Calculated properties

rev-vdW-DF2 run on the reaction Al(N(CH3)2)3* → Al(N(CH3)2)2* + N(CH3)2* on Al/Ni-terminated NiAl(110) precovered with 4.3 N(CH3)2 per nm², 1.64 nm² cell (remark: this method missed its lab check on clean surfaces' barriers; the barrier may be far too high, as the path may not begin at the reactant's lowest pose; the saddle has no imaginary mode on a rigid slab; the layer rearranges into a higher form than its reference, and a lower one may exist; the search may have missed a lower arrangement of the layer) finished: activation barrier relative to the adsorbed reactant = 2.39 eV, transition-state energy relative to the gas-phase reactant = 1.75 eV
r2SCAN+rVV10//rev-vdW-DF2 run on surface reaction Mo(C6H6)2_ads → Mo(C6H6)_ads + C6H6_ads over Mo(321) (remark: the same calculation in rev-vdW-DF2 missed its lab check; an adsorbate's ring lies on the surface, and has nearly left its metal; close to its periodic image, so may depend on the cell's size; the barrier may be too low, as DFT didn't follow the whole path; DFT didn't follow the whole path; an earlier saddle may be higher) finished: activation barrier relative to the adsorbed reactant = 0.06 eV
rev-vdW-DF2 run on elementary step CpH* → (Cp)* + H* over Ir(100) (remark: this method missed its lab check) finished: activation barrier relative to the adsorbed reactant = 0.33 eV, transition-state energy relative to the gas-phase reactant = -2.72 eV
optB88-vdW//rev-vdW-DF2 run on CH3C(CH)N* → CH2C(CH)N* + H* step on a θ-CuAl2(101) slab with mixed Al/Cu termination (remark: the same calculation in rev-vdW-DF2 missed its lab check; the surface itself rearranges) finished: activation barrier relative to the adsorbed reactant = 1.32 eV
RPBE//rev-vdW-DF2 run on the reaction CH3OH* → CH3* + OH* on Si/Ti-terminated Ti5Si3(0001) (remark: the program warned about an electronic state) finished: activation barrier relative to the adsorbed reactant = 1.00 eV, transition-state energy relative to the gas-phase reactant = 0.48 eV
optB88-vdW//rev-vdW-DF2 run on the reaction Rh(CH2CHCHCH2)(Cp)* → Rh(CH2CHCCH2)(Cp)* + H* on Rh(111) precovered with 1.9 (Cp) per nm², 1.57 nm² cell (remark: the same calculation in rev-vdW-DF2 missed its lab check on clean surfaces' barriers; an adsorbate's ring lies on the surface, and has nearly left its metal; an adsorbed state may be short-lived; DFT didn't follow the whole path) finished: activation barrier relative to the adsorbed reactant = 0.92 eV
r2SCAN+rVV10//rev-vdW-DF2 run on reaction tmm* → CH2C(CH)CH2* + H* on Al/Ru-terminated RuAl(110), tmm: trimethylenemethane (remark: the same calculation in rev-vdW-DF2 missed its lab check; the slab's lower magnetic state isn't used) finished: activation barrier relative to the adsorbed reactant = 0.42 eV
rev-vdW-DF2 run on the reaction SiI4* → SiI3* + I* on Mo/Si-terminated tetragonal MoSi2(110) (remark: this method missed its lab check; the barrier may be too low, as DFT didn't follow the whole path) finished: activation barrier relative to the adsorbed reactant = 0.30 eV, transition-state energy relative to the gas-phase reactant = -2.93 eV
optB88-vdW//rev-vdW-DF2 run on O transfer to the surface (WOCl4* → WCl4* + O*) on the Si-terminated (112) slab of tetragonal WSi2 with a preadsorbed I layer of 5.6 atoms nm⁻², 1.24 nm² cell (remark: the same calculation in rev-vdW-DF2 missed its lab check on clean surfaces' barriers; the surface itself rearranges; the layer rearranges into a higher form than its reference, and a lower one may exist; the layer has a lower arrangement that the search missed; the barrier may be too high, as the path starts above the reactants' lowest state; may include a further rebuilding of the surface) finished: activation barrier relative to the adsorbed reactant = 1.14 eV
RPBE//rev-vdW-DF2 run on the reaction Zr(CH3O)(CH3)* → Zr(CH3O)* + CH3* on Al-terminated D023-ZrAl3(110) (remark: the saddle has no imaginary mode on a rigid slab) finished: activation barrier relative to the adsorbed reactant = 0.65 eV
rev-vdW-DF2 run on decomposition of surface-bound SiCl2OH to surface-bound SiCl2 and OH on silicon-terminated Mo5Si3(110) (remark: this method missed its lab check) finished: activation barrier relative to the adsorbed reactant = 0.56 eV
rev-vdW-DF2 run on cleavage of one I atom from adsorbed SiClI to form SiCl* and I* on the Sc/Si termination of ScSi(010) (axes chosen so that c < a < b) (remark: this method missed its lab check) finished: activation barrier relative to the adsorbed reactant = 0.23 eV
r2SCAN+rVV10//rev-vdW-DF2 run on the reaction RuCl2(CO)3* → RuCl2(CO)2* + CO* on Ru(0001) precovered with 23.6 B per nm², 1.02 nm² cell (remark: the same calculation in rev-vdW-DF2 missed its lab check on clean surfaces' barriers; the surface itself rearranges; the layer has a lower arrangement that the search missed; the barrier may be too high, as the path starts above the reactants' lowest state; the saddle has no imaginary mode on a rigid slab; the search may have missed a lower arrangement of the layer; a lower path, on which other bonds change too, may exist) finished: activation barrier relative to the adsorbed reactant = 0.56 eV
RPBE//rev-vdW-DF2 run on dissociation of Ni(CH2CHCH2)2* into Ni(CH2CHCH2)* and CH2CHCH2* on the Ni/Si-terminated NiSi(111) surface precovered with 2.6 Si atoms per nm², 1.16 nm² cell finished: activation barrier relative to the adsorbed reactant = 0.32 eV, transition-state energy relative to the gas-phase reactant = -0.11 eV, TS energy shift, covered minus clean surface, gas-referenced = 0.85 eV
rev-vdW-DF2 run on transfer of one hydrogen atom from Si2H6* to the surface, leaving SiH3SiH2*, on CoSi(100) (Co/Si-terminated, 3.4 preadsorbed CH2CHCH2/nm²), 1.17 nm² cell (remark: this method missed its lab check on clean surfaces' barriers; the layer rearranges into a higher form than its reference, and a lower one may exist; an adsorbed state may be short-lived; it may split as it lands) finished: activation barrier relative to the adsorbed reactant = 0.09 eV
optB88-vdW//rev-vdW-DF2 run on the reaction CH2CC* → CHCC* + H* on Co/Si-terminated CoSi2(110) (remark: the same calculation in rev-vdW-DF2 missed its lab check) finished: activation barrier relative to the adsorbed reactant = 0.80 eV
RPBE//rev-vdW-DF2 run on reaction Al(N(CH3)2)(dmap)* → Al(N(CH3)2)* + dmap* on Al-terminated Ni2Al3(10-11), dmap: 1-dimethylamino-2-propoxide finished: activation barrier relative to the adsorbed reactant = 1.93 eV
rev-vdW-DF2 run on the reaction Cu(hfac)2* → Cu(hfac)* + hfac* on Al/Cu-terminated η2-CuAl(001) (axes b < c < a), hfac: hexafluoroacetylacetonate (remark: this method missed its lab check; it probably has a faster way to split; an earlier saddle may be higher) finished: activation barrier relative to the adsorbed reactant = 0.28 eV, transition-state energy relative to the gas-phase reactant = -4.95 eV